Q: What does DFT-r2SCAN give for Ca2Mg2AgAu3Zn2 (C2)?
A: The V/N is 21 Å³ per atom.

Q: What does DFT-r2SCAN give for Au3 Cd1 Y4 (P4/mmm, No. 123)?
A: The formation energy from the elements is -0.8 eV/atom.

Q: What does OFR2 give for Mg1 Pt2 Y1 (P4/mmm, No. 123)?
A: The density of states within about 0.2 eV of the Fermi energy is 0.338 states/eV per atom and the mean Fermi velocity ⟨vF⟩ is 6.690 10⁵ m/s.

Q: What does DFT (LDA) give for Be1 Cd1 Se2 (C2, No. 5)?
A: The V/N is 21 Å³ per atom.